Calculated properties

formula, system, method, remark, result
unmodified ruthenium (10-10), "ordered monolayer of the phosphonic acid C8H19O3P (R-PO(OH)2 → RPO3H* + ½ H2, R = octyl), coverage 4.36 molecules nm⁻², 1 per surface cell", rev-vdW-DF2, -, "count of tail torsion angles in the gauche state 0 per cell; average number of bonds between adsorbate and surface, Nb 2 per molecule; average adsorbate–substrate bond length d(O–Ru) 2.08 Å"
"bare CoSi2(111), ending in a Si-Co-Si trilayer", "ordered monolayer of the thiol C12H26S (R-SH → RS* + ½ H2, R = dodecyl), coverage 5.47 molecules nm⁻², 2 per surface cell", rev-vdW-DF2, -, "count of tail torsion angles in the gauche state 0 per cell; average number of bonds between adsorbate and surface, Nb 2 per molecule; average adsorbate–substrate bond length d(S–Si) 2.22 Å; average adsorbate–substrate bond length d(S–Co) 2.29 Å"
"clean β-Mo2N-structure W2N(001), tetragonal phase", "ordered monolayer of the phosphonic acid C8H19O3P (R-PO(OH)2 → RPO3H* + ½ H2, R = octyl), coverage 3.64 molecules nm⁻², 2 per surface cell", rev-vdW-DF2, -, "count of tail torsion angles in the gauche state 0 per cell; average number of bonds between adsorbate and surface, Nb 2.5 per molecule; average adsorbate–substrate bond length d(O–W) 2.20 Å"
unmodified nickel (111), "ordered monolayer of the amine C10H6F17N (R-NH2 → RNH2*, R = 1H,1H,2H,2H-perfluorodecyl), coverage 3.21 molecules nm⁻², 1 per surface cell", rev-vdW-DF2, -, "count of tail torsion angles in the gauche state 0 per cell; average number of bonds between adsorbate and surface, Nb 1 per molecule; adsorbate–surface N–Ni bond length 2.03 Å"
unmodified gold (111), "ordered monolayer of the phosphonic acid C11H26NO3P (R-PO(OH)2 → RPO3H* + ½ H2, R = 11-aminoundecyl), coverage 4.58 molecules nm⁻², 1 per surface cell", rev-vdW-DF2, without the herringbone reconstruction, "count of tail torsion angles in the gauche state 0 per cell; average number of bonds between adsorbate and surface, Nb 2 per molecule; average adsorbate–substrate bond length d(O–Au) 2.27 Å"
unmodified rhodium (111), "ordered monolayer of the amine C4H11N (R-NH2 → RNH2*, R = butyl), coverage 4.6 molecules nm⁻², 2 per surface cell", rev-vdW-DF2, -, "count of tail torsion angles in the gauche state 0 per cell; average number of bonds between adsorbate and surface, Nb 1 per molecule; average adsorbate–substrate bond length d(N–Rh) 2.16 Å"
"bare tetragonal SrTiO3(001), TiO2-ended", "ordered monolayer of the thiol C18H38S (R-SH → RS* + H*, R = octadecyl, H* on a surface anion), coverage 3.3 molecules nm⁻², 1 per surface cell", rev-vdW-DF2, -, "count of tail torsion angles in the gauche state 0 per cell; average number of bonds between adsorbate and surface, Nb 1 per molecule; adsorbate–surface S–Ti bond length 2.36 Å"
unmodified iridium (111), "ordered monolayer of the alcohol C18H38O (R-OH → RO* + ½ H2, R = octadecyl), coverage 4.49 molecules nm⁻², 2 per surface cell", rev-vdW-DF2, -, "count of tail torsion angles in the gauche state 0 per cell; average number of bonds between adsorbate and surface, Nb 2 per molecule; average adsorbate–substrate bond length d(O–Ir) 2.16 Å"
unmodified ZrO2(001) in the monoclinic phase, "ordered monolayer of the thiol C10H5F17S (R-SH → RS* + H*, R = 1H,1H,2H,2H-perfluorodecyl, H* on a surface anion), coverage 3.73 molecules nm⁻², 1 per surface cell", rev-vdW-DF2, -, "count of tail torsion angles in the gauche state 0 per cell; average number of bonds between adsorbate and surface, Nb 2 per molecule; average adsorbate–substrate bond length d(S–Zr) 2.76 Å"
bare w-ZnO(10-10), "ordered monolayer of the alcohol C12H26O (R-OH → RO* + H*, R = dodecyl, H* on a surface anion), coverage 4.47 molecules nm⁻², 3 per surface cell", rev-vdW-DF2, "protons moved, so the layer isn't quite the equation's product", "count of tail torsion angles in the gauche state 0 per cell; average number of bonds between adsorbate and surface, Nb 1 per molecule; average adsorbate–substrate bond length d(O–Zn) 1.96 Å"
unfunctionalized MgO(100), "ordered monolayer of the carboxylic acid C5H10O2 (R-COOH → RCOO* + H*, R = butyl, H* on a surface anion), coverage 4.55 molecules nm⁻², 2 per surface cell", rev-vdW-DF2, -, "count of tail torsion angles in the gauche state 0 per cell; average number of bonds between adsorbate and surface, Nb 2 per molecule; average adsorbate–substrate bond length d(O–Mg) 2.05 Å"
uncovered (0001) surface of the hexagonal phase of La2O3, "ordered monolayer of the phosphonic acid C18H39O3P (R-PO(OH)2 → RPO3H* + H*, R = octadecyl, H* on a surface anion), coverage 4.99 molecules nm⁻², 2 per surface cell", rev-vdW-DF2, "protons moved, so the layer isn't quite the equation's product; includes a rearrangement of the surface", "count of tail torsion angles in the gauche state 0 per cell; average number of bonds between adsorbate and surface, Nb 5 per molecule; average adsorbate–substrate bond length d(O–La) 2.70 Å"
unmodified HfO2(001) in the monoclinic phase, "ordered monolayer of the carboxylic acid C7H5F9O2 (R-COOH → RCOO* + H*, R = 1H,1H,2H,2H-perfluorohexyl, H* on a surface anion), coverage 2.53 molecules nm⁻², 2 per surface cell", rev-vdW-DF2, includes a rearrangement of the surface, "count of tail torsion angles in the gauche state 0 per cell; average number of bonds between adsorbate and surface, Nb 2 per molecule; average adsorbate–substrate bond length d(O–Hf) 2.18 Å"
bare Pt(111), "ordered monolayer of the phosphonic acid C11H23O3P (R-PO(OH)2 → RPO3H* + ½ H2, R = undec-10-enyl), 5 molecules per nm², 1 per cell", rev-vdW-DF2, includes a rearrangement of the surface, "count of tail torsion angles in the gauche state 0 per cell; average number of bonds between adsorbate and surface, Nb 2 per molecule; average adsorbate–substrate bond length d(O–Pt) 2.17 Å"
"bare θ-TaN(0001), ending in Ta", "ordered monolayer of the carboxylic acid C11H5F17O2 (R-COOH → RCOO* + ½ H2, R = 1H,1H,2H,2H-perfluorodecyl), coverage 2.69 molecules nm⁻², 1 per surface cell", rev-vdW-DF2, "a carboxylate has bent over, and binds through its carbon too", "count of tail torsion angles in the gauche state 0 per cell; average number of bonds between adsorbate and surface, Nb 9 per molecule; average adsorbate–substrate bond length d(O–Ta) 2.27 Å; average adsorbate–substrate bond length d(C–Ta) 2.46 Å"
unfunctionalized NiAl(110), "ordered monolayer of the thiol C10H5F17S (R-SH → RS* + ½ H2, R = 1H,1H,2H,2H-perfluorodecyl), coverage 2.89 molecules nm⁻², 1 per surface cell", rev-vdW-DF2, -, "count of tail torsion angles in the gauche state 0 per cell; average number of bonds between adsorbate and surface, Nb 2 per molecule; adsorbate–surface S–Ni bond length 2.27 Å; adsorbate–surface S–Al bond length 2.35 Å"
"bare WC(0001), ending in W", "ordered monolayer of the phosphonic acid C12H27O3P (R-PO(OH)2 → RPO3H* + ½ H2, R = dodecyl), coverage 3.42 molecules nm⁻², 1 per surface cell", rev-vdW-DF2, -, "count of tail torsion angles in the gauche state 0 per cell; average number of bonds between adsorbate and surface, Nb 3 per molecule; average adsorbate–substrate bond length d(O–W) 2.28 Å"
bare Cu(100), "ordered monolayer of the phosphonic acid C11H26NO3P (R-PO(OH)2 → RPO3H* + ½ H2, R = 11-aminoundecyl), 3.94 molecules per nm², 1 per cell", rev-vdW-DF2, -, "count of tail torsion angles in the gauche state 0 per cell; average number of bonds between adsorbate and surface, Nb 3 per molecule; average adsorbate–substrate bond length d(O–Cu) 2.12 Å"
"hydroxylated rutile SnO2(110), with 4.7 terminal OH and 4.7 bridging OH per nm²", "ordered monolayer of the silanetriol C18H40O3Si (O-H* + R-Si(OH)3 → O-Si(OH)2R* + H2O, R = octadecyl), coverage 4.66 molecules nm⁻², 2 per surface cell", rev-vdW-DF2, sensitive to the slab's thickness; the silanes aren't cross-linked, "count of tail torsion angles in the gauche state 0 per cell; average number of bonds between adsorbate and surface, Nb 1 per molecule; average adsorbate–substrate bond length d(Si–O) 1.65 Å"